According to r2SCAN+rVV10, a short-circuited TiN(111)/Hf₀.₅Zr₀.₅O₂(001)/TiN(111) capacitor with a polar Pca2_1 film and Ti-terminated electrodes (6 cation planes thick, ordered alloy, rock-salt TiN strained to fit the film, abrupt single-domain model, polarization counted from cubic fluorite, planes counted from the interface that the polarization points away from) (remark: not checked against measurements; the film became distorted at an interface) has a DOS at the Fermi level in cation layer 1 of 0.24 per eV per cation, a DOS at the Fermi level in cation layer 2 of 0.015 per eV per cation, a DOS at the Fermi level in cation layer 3 of 0.0032 per eV per cation, a DOS at the Fermi level in cation layer 4 of 0.013 per eV per cation, a DOS at the Fermi level in cation layer 5 of 0.054 per eV per cation and a DOS at the Fermi level in cation layer 6 of 0.32 per eV per cation. At the rev-vdW-DF2 level, SiI2CH2CHCH2 adsorbed on Co/Si-terminated CoSi(100) (remark: a pose with a barely broken bond is lower; some starts fell apart, so it may be short-lived) shows a d(C_ads–Co_surf), shortest of 2.02 Å, a d(Si_ads–Co_surf), shortest of 2.20 Å, a d(I_ads–Co_surf), shortest of 2.65 Å, a longest C–C bond in the adsorbed species of 1.52 Å, an intra-adsorbate C–Si bond length of 1.93 Å and a r_max(Si–I), adsorbate-internal bonds of 2.78 Å. According to harmonic transition-state theory on rev-vdW-DF2, the reaction Ru(Me-amd)2* → Ru(Me-amd)* + Me-amd* on Ru(0001) (Me-amd: N,N'-dimethylacetamidinate) (remark: this method missed its lab check on barriers) has a log10 of the rate constant of the forward reaction in s⁻¹ at 200 °C of 7.9, a log10 of the rate constant of the forward reaction in s⁻¹ at 300 °C of 9.5, a log10 of the rate constant of the forward reaction in s⁻¹ at 400 °C of 10.7 and a 300 °C reverse rate constant per site at unit coverages, log10(k/s⁻¹) of 8.6. According to optB88-vdW//r2SCAN+rVV10, the reaction O-H* + Ru(acac)3 → O-Ru(acac)2* + Hacac (Ru(acac)3 = tris(acetylacetonato)ruthenium) at a full inhibitor layer of acetic acid (bound by AcOH + OH* → C2H3O2* + H2O; 3.4 per nm²) on amorphous SiO2 with 4.1 OH per nm² (1.45 nm² cell) (remark: not checked against measurements; an unconfirmed saddle; one patch of a glass that a learned potential made; the slab has a lower form) has an ETS relative to the separated reactants of 0.76 eV. According to transition-state theory on HSE06-D3(BJ)//r2SCAN+rVV10, GeH4 adsorbed on 2×1 reconstruction of the Si₀.₅Ge₀.₅ (100) surface terminated with one chlorine per dimerized atom (lateral cell area: 1.22 nm²) (remark: not checked against measurements; one random arrangement of the alloy) has an Arrhenius activation energy of molecular desorption at 250 °C of 0.07 eV, a log10(k_des/s⁻¹) for molecular desorption at 150 °C of 12.4, a log10(k_des/s⁻¹) for molecular desorption at 250 °C of 12.6, a log10(k_des/s⁻¹) for molecular desorption at 350 °C of 12.7 and a log10(k_des/s⁻¹) for molecular desorption at 450 °C of 12.7. According to DFT-r2SCAN, the (N_O + Va_O) complex in sinoite (Si₂N₂O) (charge -1, Cs symmetry, atom: the defect's N, with 2 Si as neighbours) (remark: the structure may be metastable in r2SCAN) has a Si-N-Si angle of 138 degrees. At the r2SCAN + T-matrix and Boltzmann transport level, the H_N defect in cubic BN (charge state +2, free-carrier scattering neglected, defect concentration 1 × 10²⁰ cm⁻³) (remark: this method missed its lab check on dopants that give free carriers; the defect's scattering is probably a little low) shows a lattice thermal conductivity κL at 300 K for a boundary mean free path of 20 nm of 52.3 W/mK, a lattice thermal conductivity κL at 300 K for a boundary mean free path of 100 nm of 117 W/mK and a lattice thermal conductivity κL at 300 K for a boundary mean free path of 1000 nm of 205 W/mK. At the DFT-r2SCAN level, an O atom (bonded to 1 In and 3 Zn; 3.90 Å from the defect) at interstitial H (charge -1; as H on metal; nearest metals Zn at 1.7 Å, In at 1.9 Å, Zn at 2.6 Å, Zn at 2.8 Å and Zn at 3.2 Å) in In-Zn-O in the amorphous phase (In:Zn at. ratio 1:3) (remark: such values missed their lab check; a learned potential made the glass; usually not the lowest form at this charge) shows a C_Q (e²qQ/h) of ¹⁷O of 1.58 MHz and an electric-field-gradient (EFG) asymmetry η of 0.53. According to DFT-PBEsol, the (22-43) twin plane in WC-type WC (remark: not checked against measurements) has a γGB of 4.304 J/m². According to RPBE//r2SCAN+rVV10, the reaction CH3* + H* → CH4(g) (recombinative desorption) at the two atoms of one dimer (Ga-CH3 and P-H) on otherwise clean GaP(001)-2×4 with mixed dimers (2.36 nm² cell) (remark: r2SCAN+rVV10 missed its lab check on barriers; a higher saddle may lie on the way; the surface rearranged as it relaxed) has an activation energy barrier (Ea) of 1.60 eV and a reverse reaction barrier relative to the adsorbed product state of 1.73 eV. According to transition-state theory on r2SCAN+rVV10, the reaction Na-O + H2O → Na-OH + H-O of one molecule with one Na-O bond in amorphous Na2Si2O5 (at one 2.33 Å bond picked as typical, with the attacked Na bonded to 5 O, and the leaving O to 1 Si and 3 Na at angles of 94°, 101° and 113° to the bond) (remark: not checked against measurements; a learned potential made the glass; other bonds change too; the attacked bond doesn't fully break; no tunnelling or back reaction) has a common logarithm of the preexponential factor A in s⁻¹ (T = 25 °C, zero-point contribution included) of 13.1, a common logarithm of the preexponential factor A in s⁻¹ (T = 400 °C, zero-point contribution included) of 13.3 and a common logarithm of the preexponential factor A in s⁻¹ (T = 900 °C, zero-point contribution included) of 13.4. According to harmonic transition-state theory on optB88-vdW//rev-vdW-DF2, the reaction Al(C2H5)2(Cp)* → Al(C2H5)(Cp)* + C2H5* on Al/Rh-terminated RhAl(110) (remark: the same calculation in rev-vdW-DF2 missed its lab check on barriers) has a log10 of the rate constant of the forward reaction in s⁻¹ at 200 °C of 10.4, a log10 of the rate constant of the forward reaction in s⁻¹ at 300 °C of 10.8, a log10 of the rate constant of the forward reaction in s⁻¹ at 400 °C of 11.2, a 300 °C reverse rate constant per site at unit coverages, log10(k/s⁻¹) of 7.9 and a log10 of the reactive uptake coefficient per gas-surface collision at T = 300 °C of 0.0. According to CCSD(T)//ωB97X-D3(BJ), gaseous WF2Cl3 (name: trichlorodifluorotungsten) (remark: not checked against measurements) has an IP_vert of 9.10 eV, an adiabatic ionization energy of 8.68 eV, a VEA of 2.70 eV, an adiabatic electron affinity (AEA) of 3.13 eV and a negative-ion vertical detachment energy of 3.48 eV. According to DFT-PBEsol, wurtzite AlN with Y on 33.3% of the cation sites ((0001) film at -1% biaxial strain, one quasi-random Al32Y16N48 cell) (remark: the same calculation in HSE06 missed its lab check) has a calculated VBM–CBM gap (counting any defect levels) of 2.72 eV. At the ωB97M-V//PBE0-D3(BJ) level, the gas-phase reaction GeCl4(PH3) → GeCl4 + PH3 (remark: not checked against measurements; a ligand is only loosely held) shows a bond dissociation energy at 298 K (as an enthalpy) of 4.0 kJ/mol, a reaction Gibbs energy, ΔrG, at T = 298 K and p = 1 bar of -21 kJ/mol, a reaction Gibbs energy, ΔrG, at T = 500 K and p = 1 bar of -42 kJ/mol and a reaction Gibbs energy, ΔrG, at T = 700 K and p = 1 bar of -63 kJ/mol. According to DFT-HSE06, yttrium- and fluorine-doped tetragonal ZrO₂ (space group P42/nmc) with Y on 12.5% of the cation sites and F on 6.25% of the anion sites (no applied stress, one SQS realization with cell contents Zr₂₈Y₄O₆₀F₄) (remark: the same calculation in r2SCAN+rVV10 missed its lab check; the tetragonal cell is distorted, and is tetragonal only on average) has a mean static k value at fixed strain of 39.8, a smallest principal component of the clamped static dielectric tensor of 20.6, an intermediate principal clamped static permittivity ε^S of 46.0 and a largest principal static relative permittivity ε^S of 52.7. According to HISS, the Cuᵢ defect in Si (net magnetization 0 μB (q = +1), 1 μB (q = 0)) (remark: depends on the cell's size; such values missed their lab check) has a free-to-bound emission linewidth at 0 K (electron capture in charge state +1) of 0.04 eV and a spectral width of the emission at T = 0 K (h⁺ capture, initial q = 0) of 0.04 eV. According to ωB97M-V//PBE0-D3(BJ), the gas-phase reaction HfCpCl3 → HfCl3 + Cp (remark: not checked against measurements) has a bond dissociation energy at 298 K (as an enthalpy) of 436.1 kJ/mol, a reaction Gibbs energy, ΔrG, at T = 298 K and p = 1 bar of 372 kJ/mol, a reaction Gibbs energy, ΔrG, at T = 500 K and p = 1 bar of 330 kJ/mol and a reaction Gibbs energy, ΔrG, at T = 700 K and p = 1 bar of 288 kJ/mol. At the HSE06 ΔSCF on r2SCAN+rVV10 geometries level, a C atom (bonded to 3 H and C; one of 3 alike) of intact adsorbed GaEt3 on a-Al₂O₃ functionalized with OH at 7.2 groups/nm² (coverage 0.90 × 10¹⁴ cm⁻²) (remark: not checked against measurements; one small patch, and a learned potential made the glass; the surface is metastable, as it has a lower form) shows a ΔEB(C 1s) relative to C bound to 3 H and C in the free Ga(C2H5)3 molecule of -1.09 eV. According to ωB97M-V/SMD//B3LYP-D4 with 12 explicit outer waters, the water-solvated [NiCl₂(H₂O)₄] complex (octahedrally coordinated, triplet spin state) has a total IAO charge on the outer water molecules of 0.13 e. According to HSE06 (relaxed in HSE06), the O-site F dopant in amorphous InGaZnO (In/Ga/Zn = 1/3/6) (on a threefold O site with Ga (1.82, 1.83 Å) and Zn (1.98 Å) neighbors in the defect-free host, Fermi energy at the conduction band edge, with respect to ½F₂ and ½O₂) (remark: a learned potential made the glass; not checked against measurements; one site in one model; the ion has left its site, so it's more like an interstitial near a neutral vacancy) has a formation energy of the defect in the -1 charge state of 0.38 eV. At the DD-PBE0 level, the O-site N dopant in amorphous InGaZnO (In/Ga/Zn = 2/2/1) (where the host O had one 1.89 Å bond to Ga and two bonds to In of 2.08 and 2.09 Å) (remark: a learned potential made the glass; not checked against measurements, and a related check on crystals missed; a single hole may be bound too weakly; one site in one model) shows an effective correlation energy U of -1.09 eV. According to optB88-vdW//rev-vdW-DF2, Al₃V(213) (space group I4/mmm) (outer planes as cut: Al/Al/Al/V at depths of 0.0/0.4/0.7/1.1 Å, axes: 3.8 × 3.8 × 8.3 Å) (remark: not checked against measurements) has an E_vac − EF of 4.56 eV. According to DFT-r2SCAN, substitutional C on the Si site at the (4,2) single Shockley stacking fault on the (0001) plane in SiC (space group P6₃mc) (polytype 6H, Zhdanov numbers along the outward normal of the Si face, net charge 0) (remark: not checked against measurements) has an E_seg at the site nearest the fault plane, negative for binding of 0.027 eV and an E_seg at the most stable site near the fault, negative for binding of 0.009 eV. According to harmonic transition-state theory on optB88-vdW//rev-vdW-DF2, the surface reaction Al(CH₃)₂(ads) + WO₂Cl₂(ads) → Al(CH₃)₂Cl(ads) + WO₂Cl(ads) on W(110) (remark: the same calculation in rev-vdW-DF2 missed its lab check on barriers; only an estimate, as no saddle converged) has a 300 °C reverse rate constant per site at unit coverages, log10(k/s⁻¹) of 8.5. At the rev-vdW-DF2 level, the elementary step *Al(CH₃CH(CH₂)CH₃) + *H → *Al + *CH₃CH(CH₃)CH₃ on the Al/Co termination of CoAl(110) (remark: this method puts whole depositions too far uphill) shows a reaction energy with each species adsorbed separately of 0.73 eV. According to PBE0-D3(BJ)//ωB97X-D3(BJ), gaseous SiCl2I (name: dichloroiodosilyl radical) (remark: not checked against measurements) has an IP_vert of 8.71 eV, a VEA of 1.99 eV, an adiabatic electron affinity (AEA) of 2.94 eV and a negative-ion vertical detachment energy of 3.59 eV. At the ωB97M-V/SMD//B3LYP-D4 with no outer waters level, the doubly charged C₄H₄O₅ anion in the aqueous phase (singlet, protonated at alcohol O; ligand, in any protonation state: L-malate) shows an IAO charge on the most negative donor atom of -0.79 e and a net atomic charge of the most positive H from IAO population analysis of 0.385 e. According to DFT-r2SCAN, the Ir_Ga defect in beta-Ga₂O₃ (space group C2/m) (4i site, CN = 6 (O), mean d = 2.00 Å) (remark: the spin is unsure) has a no. of unpaired e⁻ (charge +2) of 2, a no. of unpaired e⁻ (charge +1) of 1, a no. of unpaired e⁻ (charge 0) of 0.0, a μ_Ir in the PAW sphere at defect charge state q = +2 of 1.13 μ_B and a μ_Ir in the PAW sphere at defect charge state q = +1 of 0.68 μ_B. According to DFT-r2SCAN, an O atom (bonded to 1 In and 2 Ga; 3.39 Å from the defect) at an O vacancy holding one H (charge +1; as H on metal; the missing O was bonded to 1 In, 1 Ga and 2 Zn; nearest metals Ga at 1.9 Å, Zn at 2.0 Å, In at 2.1 Å, Zn at 2.6 Å and Ga at 3.5 Å) in a-InGaZnO₄ model prepared by cooling at 270 K/ps (remark: such values missed their lab check; a learned potential made the glass) has a C_Q (e²qQ/h) of ¹⁷O of 4.94 MHz and an electric-field-gradient (EFG) asymmetry η of 0.83. At the HSE06 + Boltzmann transport with a constant relaxation time level, LaRhGe2 (space group Cmcm) (r2SCAN structure, axes c < a < b) (remark: the same calculation in r2SCAN missed its lab check on Hall coefficients for a constant mean free path; a component's sign depends on the scattering that is assumed; so anisotropic that a polycrystal's value can lie far from the mean) shows a low-field ordinary Hall constant at 295 K for a field applied along the a direction (positive if hole-like) of 3.90 ×10⁻¹⁰ m³/C, an ordinary RH (B ∥ b, B → 0, 295 K) of 0.271 ×10⁻¹⁰ m³/C, a weak-field ordinary Hall constant at 295 K for a c-axis field (positive if hole-like) of 1.37 ×10⁻¹⁰ m³/C and an orientationally averaged weak-field ordinary Hall coefficient at 295 K of 1.85 ×10⁻¹⁰ m³/C. At the TASK level, extra H atom at an interstitial site near the amorphous HfO₂/amorphous InGaZn₄O₇ interface (amorphous HfO₂ layer, 4.7 Å away from interface 1, bonded to 1 oxygen when the charge is +1 and to 3 hafnium when it is -1) (remark: one site in one model; the same calculation in HSE06 missed its lab check) shows an effective U for charge state 0 of -6.00 eV.